Task: estimate the r2SCAN result for Ag₃ScY₂ (P4/mmm).
Answer: L* 69, CIELAB a* 7, CIELAB b* 5 and C*ab 9

Task: estimate the r2SCAN result for AlInAuCa (C2/m).
Answer: density of states at the Fermi level with spin-orbit coupling 0.30 per eV per atom

Q: What does r2SCAN give for BaAg2Ga5 (Immm)?
A: The interband part of Im ε(ω) at a photon energy of 3 eV is 11 and the interband part of Im ε(ω) at a photon energy of 5 eV is 4.7.

Task: estimate the r2SCAN result for HfFr₂Te₃O₁₂ (R3̄m).
Answer: theoretical minimum direct energy gap 2.77 eV, theoretical band gap with SOC 2.29 eV and theoretical smallest same-k valence-to-conduction gap with SOC 2.76 eV